Computed values

compound	case	functional	remark	final-state contribution to the Si 2p binding-energy shift relative to the mean line inside defect-free Si$_{0.75}$Ge$_{0.25}$ [eV]
pseudomorphic Si0.75Ge0.25 on Si(001)	Si atom (bonded to 3 Si at 2.35 to 2.40 Å; 2.1 Å from the defect's centre; 7.6 Å into the Si from the other interface) at a Si vacancy (charge -1; spin moment 1 μB; 7.5 Å into the Si from the interface) in a stack	PBEsol ΔSCF on HSE06 geometries	atoms' shifts narrowly missed their lab check; one small model of the interface; includes a move of the unpaired electrons, which photoemission may not show; the frozen core made Si's shifts 12% too large in test molecules; includes this model's interface dipole	-0.40